Simulation summary

formula  space group  case  theory  result
TaNbCo₄  R-3m  uniaxial ε_[1-100] = -3%, ε⊥ = 0  PET-OMat-S (machine-learned potential)  strain energy per atom 14.64 meV/atom; uniaxial normal stress (compression negative) -12.92 GPa
Hf₂TaNbC₄  C2/m  (001)-plane biaxial strain: +1.5%  DFT-PBEsol  average volume per atom 11.8 Å³/atom